First-principles data

orthorhombic TmB18C3 (#44), (021) facet; r²SCAN (remark: may be polar); surface energy 3.15 J/m2
Hg2CdSeS2 (Cmc21), (010) surface; r2SCAN+rVV10 (remark: perhaps lowered by a distortion); surface energy 0.35 J/m2